| crystal | symmetry | case | method | remark | result |
|---|---|---|---|---|---|
| Co | P63/mmc | cleavage through a sheet of Nb on Co sites in the (0001) plane, 4.78 Nb per nm² or 1 per 4 primitive cells of the plane, neutral cell, cut between atomic planes 1.98 Å apart, with Nb in the crystal before cleaving | DFT (PBEsol) | - | partial charge on niobium from Bader analysis 1.03 e; minimum Nb-Co distance 2.457 Å; magnetic moment on the Nb atom 0.40 μB; out-of-plane expansion at the sheet 0.15 Å |
| Ir | Fm-3m | Nb on Ir's site at the top of the slip by 1/6[11-2] on (111) | r2SCAN meta-GGA | - | Bader charge of Nb at the site nearest the fault plane 1.62 e; nearest-neighbor distance of Nb on the site nearest the fault plane 2.672 Å; Bader charge of Nb far from the fault 1.63 e; shortest bond length of Nb in the bulk-like region away from the fault 2.713 Å; relaxation volume Ω_rel in the bulk-like region distant from the fault 2.8 Å3 |
| titanium disilicide | Fddd | Nb_Si | r2SCAN meta-GGA | - | partial charge on niobium from Bader analysis 0.43 e; magnetic moment on the Nb atom 0.0 μB; relaxation volume 8.5 Å3; minimum Nb-Ti distance 2.60 Å; minimum Nb-Si distance 2.65 Å |
| bare Si(100), with buckled dimers (p(2×2)) | - | Nb atom (in Cl2Nb; bonded to 2 Cl, and to 3 Si of the surface) of reacted NbCl5 (split into Cl2Nb (on Si) and 3 × Cl (on Si)), coverage 0.85 per nm² | r2SCAN on r2SCAN+rVV10 geometries | other products may be lower | ground-state QTAIM charge of Nb 1.44 e |
| single Nb atom on suspended graphene with a hexavacancy (one C6 ring missing) whose 6 rim atoms are each saturated with one H | - | where it lands | r2SCAN+rVV10 | - | atoms-in-molecules (AIM) charge on Nb 0.88 e; Hirshfeld magnetic moment of Nb 2.78 μB; N↑ − N↓ 3 μB; minimum Nb–C distance 2.28 Å |